First-principles data

With DFT-PBE, we obtain for ordered Hf$_{0.5}$Zr$_{0.5}$N (P4/nmm) (in the HfTiN$_2$ lattice) an average nearest-neighbor distance ⟨d$_{NN}$⟩ of 2.187 Å and an avg. NN distance at the Zr site (6 neighbors) of 2.218 Å.
With DFT-r2SCAN, we obtain for a freestanding sheet of Hf$_3$VSe$_8$ (+1.6% in-plane biaxial strain) (remark: doubtful) an E$_{vac}$ − E$_F$ of 5.42 eV.
Calculations on AgPtAu$_2$ (P$\bar{6}$m2) with DFT-r2SCAN yield an E$_f$ of -0.01 eV/atom.
With PBEsol+D3, we obtain for zinc-blende GeC (F-43m) a bulk elastic modulus of 195 GPa.